| Crystal | Space group | System | Method | Remark | Result |
|---|---|---|---|---|---|
| UPd2Si2 | Fmmm, No. 69 | Co substitutional on Pd, on 1 of 12 sublattice sites | DFT (PBEsol) | - | lattice parameter a 5.626 Å; b-axis lattice constant 5.637 Å; c lattice constant 10.21 Å; average bond length at the dopant site (4 nearest neighbors) 2.342 Å; ΔV_atom/V_atom -1.202 % |
| Ag2Al2SSe3 (1 0 0) surface | C2, No. 5 | 5.4 Å thin film | GW (G₀W₀@r²SCAN) | - | calculated Eg (direct) 4.027 eV |
| PdZnF6 (11-20) surface | R-3, No. 148 | 10.0 Å thin film | WC | - | ionization potential (IP) 8.4 eV |
| Ba3Mg2Cu2Sb4 | P-3m1, No. 164 | Sn substitutional on Sb (4-fold site), on 1 of 16 sublattice sites | MACE-MPA-0 (machine-learned potential) | - | ΔE_sub 1.3 eV |
| Sr2Ni3 | P-3m1 | (10-10) surface, 7.0 Å film | DFT (r2SCAN) | - | surface energy per unit area 1.1 J m-2 |
| CaCu4Zn2 (1 0 1) surface | I4/mmm, No. 139 | 11.7 Å thin film | SOGGA | - | calculated bandgap energy 0.0 eV |
| TiRhCo4 | F-43m, No. 216 | neutral antisite Rh on the Ti sublattice, 24-atom cell, chemical potentials of the pure elements | optPBE-vdW | doubtful | formation energy E_f 1.6 eV |
| SrCa2Au3 | P4/mmm | - | rev-vdW-DF2 | - | D(E) averaged from about 0.2 eV below to about 0.2 eV above EF 0.680 states/eV per atom |
| MgTi2O4 | I4_1/amd, No. 141 | - | hybrid DFT (HSE06) | - | D(E) averaged from about 0.4 eV below to about 0.4 eV above EF 0.313 states/eV per atom |
| AuSn2Sb (11-20) surface | R-3m, No. 166 | 4.2 Å thin film | hybrid DFT (HSE06) | - | D(E) averaged from about 0.2 eV below to about 0.2 eV above EF 0.400 states/eV per atom |
| TiCoAl (10-10) surface | P-62m, No. 189 | 19.9 Å thin film | DFT (r2SCAN) | doubtful: the cells may differ in a second way, such as a distortion that only some of them made, so their differences needn't come from the stated change | D(E) averaged from about 0.2 eV below to about 0.2 eV above EF 0.464 states/eV per atom; spin polarisation of the electronic states near the Fermi level 22.52 %; max. atomic spin moment ms 1.072 Bohr magnetons |
| LaCoNiAs2 | I-4m2, No. 119 | - | HISS | - | calculated bandgap energy 0.0 eV |
| Y8SiSe3S4 | R-3m | - | r²SCAN+SOC | - | D(E) averaged from about 0.4 eV below to about 0.4 eV above EF 0.359 states/eV per atom |
| Sn3PtS4Se4 | P1, No. 1 | neutral S vacancy defect (site 2 of 4), 24-atom cell, chemical potentials of the pure elements | r²SCAN+rVV10 | doubtful: it includes the strain energy of another functional's geometry | formation energy E_f 2.2 eV |
| IrCo2 | P-6m2, No. 187 | - | hybrid DFT (HSE06) | not the ground state; doubtful: the run may have ended in a false, metastable or unconverged electronic or spin state | total magnetic moment per atom 1.5 Bohr magnetons per atom |
| Ni2Cu (0 0 1) surface | I4_1/amd, No. 141 | 10.5 Å thin film | DFT (PBEsol) | - | calculated bandgap energy 0.0 eV |